Simulation summary

tetragonal CuHg2BSe4 (space group I-4), p-type carriers by HSE06 with spin–orbit coupling => Seebeck coefficient (1e+18 cm⁻³ doping, 900 K) 75 μV/K, Seebeck coefficient (1e+19 cm⁻³ doping, 900 K) 482 μV/K, Seebeck coefficient (1e+20 cm⁻³ doping, 900 K) 308 μV/K, Seebeck coefficient (1e+21 cm⁻³ doping, 900 K) 154 μV/K
AuZn6Ga12 (space group R-3), 197Au Mössbauer spectrum by DFT (r2SCAN) => quadrupole splitting ΔEQ of Au 2.70 mm/s, electric field gradient Vzz at Au 25.5 ×10²¹ V/m², electric field gradient asymmetry η at the gold nucleus 0.00
tetragonal SrAu2InGa (space group I-4m2) by DFT (r2SCAN) => magnitude of the Au quadrupole coupling constant 136 MHz, highest-frequency Au NQR line 68.0 MHz
trigonal PbBi4Te7 (space group P-3m1) by HSE06 with spin–orbit coupling => 300 K thermoelectric power (TEP) without doping 8 μV/K, 600 K thermoelectric power (TEP) without doping 14 μV/K
hexagonal Co2SbTe (space group P-6m2) by DFT (r2SCAN) => spin wave stiffness D 770 meV Å², micromagnetic exchange stiffness 11 pJ/m
tetragonal VPd14Pt (space group P4/mmm) by DFT (r2SCAN) => electric field gradient Vzz at Pt 3.28 ×10²¹ V/m², electric field gradient asymmetry η at the platinum nucleus 0.00
CsCl (100)/Pb2ZrTiO6 (110) [perovskite (100)] heterojunction by r2SCAN+rVV10 with HSE06 band edges (remark: this method missed its lab check) => conduction band offset ΔEc (positive if lower in Pb2ZrTiO6) 0.90 eV
V2Mn3Ru3 (space group R3m) by r2SCAN with spin–orbit coupling => anisotropy constant K -0.29 MJ/m³